DFT results

Calculations on a freestanding sheet of InTe (2L, θ = 180°, Te atop In) with PET-OMAD-S+D3(BJ) (machine-learned potential) yield a binding energy of the two layers of 0.480 J/m². Calculations on SnZrS₂Se₂ (space group No. 156) with HSE06@PBE yield a computed band gap of 1.34 eV. With rev-vdW-DF2, we obtain for Sn₂PbCaF₄I₄ (space group No. 99) (SL with (m, n) = (1, 1)) a volume of 25.5 Å³/atom. Calculations on IrNiY (space group No. 28) (SL with (m, n) = (2, 2)) with PBEsol yield a density of states within about 0.4 eV of the Fermi level of 0.768 states/eV per atom. With revPBE+D3(BJ)-ATM, we obtain for a freestanding sheet of Y₂Te₂Se (2L, θ = 180°, Te atop Y) a computed smallest direct gap of 1.310 eV. Calculations on Li₂NaKTe₂ (space group No. 49) (SL with (m, n) = (2, 2)) with PBEsol yield a mean distance from Na to its 9 nearest neighbours of 3.381 Å. With SevenNet-l3i5+D3(BJ) (machine-learned potential), we obtain for a sheet of BiSbSeTe2 (two layers, turned 180°, Te over Sb) a binding energy of the two layers of 0.378 J/m². Calculations on CsCl-type CsI (space group No. 221) with PET-OMat-S (machine-learned potential) yield a formation energy of -1.64 eV/atom. In the lab, it shows a formation enthalpy of -1.75 eV/atom (298 K). With SevenNet-0 (machine-learned potential), we obtain for Ta₂AsP (space group No. 44) a volume of 16.9 Å³/atom. Calculations on CoMnLa₂Ge₂ (space group No. 115) with PBEsol (remark: doubtful) yield a computed band gap of 0.00 eV. With PBEsol, we obtain for Ni₂GeSi (space group No. 25) (remark: doubtful: it includes the strain energy of another functional's geometry) a formation energy of -0.36 eV/atom. With LDA, we obtain for a freestanding sheet of In₂Te₃ (parallel-stacked bilayer, Te on top of In) a work function of 5.48 eV.